DFT results

Task: estimate the LAK result for cubic Ru3Si (space group Fm-3m) (lattice parameters set to Fe3Si values).
Answer: theoretical band gap 0.00 eV

Q: What does HLE16 give for rhombohedral LiAg2BiCl6 (space group R3)?
A: The theoretical band gap is 4.30 eV.

Task: estimate the HISS result for monoclinic Fe3Pt6MnNi2 (space group C2/m) (remark: not the ground state; doubtful: it relaxed to a cell whose proportions differ from the given one's by over 8%).
Answer: theoretical band gap 0.00 eV

Q: What does hybrid DFT (HSE06) give for cubic Ta3Te (space group Pm-3n)?
A: The theoretical band gap is 0.00 eV.

Task: estimate the DFT (r2SCAN) result for GeSi3C4 (space group P-4m2) (+3% uniaxial strain along [001]).
Answer: theoretical band gap 1.54 eV

Q: What does hybrid DFT (HSE06) give for tetragonal ZrAu2 (space group I4/mmm)?
A: The theoretical band gap is 0.00 eV.

Task: estimate the PBEsol0 result for monoclinic CaMgPO4F (space group C2/c).
Answer: theoretical band gap 8.47 eV

Q: What does DFT (LDA) give for trigonal Ca2TeCl2 (space group P-3m1)?
A: The theoretical band gap is 2.52 eV.